Hg2 Mg1 Se3 (Imm2) by a photovoltaic cell's simulation (drift-diffusion, with HSE06's gap and AMSET on r2SCAN+U's bands) => photovoltaic efficiency η under lamplight 1.591 %, FF (lamp illumination) 39 %, J$_{sc}$/P$_{in}$ under the lamp 396 mA/W, open-circuit voltage under lamp illumination 0.10 V